First-principles data

MACE-MPA-0 (machine-learned potential) run on BaSrHfTiO6 (space group Pmmm) (remark: doubtful: the cell and its end members may not have kept one structure) finished: energy of mixing from BaSrHf2O6 and BaSrTi2O6 in the Cmmm structure = 11.49 meV/atom